First-principles data

[LAK on r²SCAN geometries] a-InGaZnO4 (cooling rate 3 K/ps), O atom (bonded to 2 In and 1 Ga; 3.80 Å from the defect) at interstitial H (charge +1; as a hydroxyl; nearest metals Ga at 2.3 Å, Zn at 2.4 Å, Zn at 2.5 Å, Ga at 2.6 Å and Zn at 3.2 Å) (remark: such values missed their lab check; a learned potential made the glass): ¹⁷O NMR quadrupolar coupling parameter C_Q = 3.85 MHz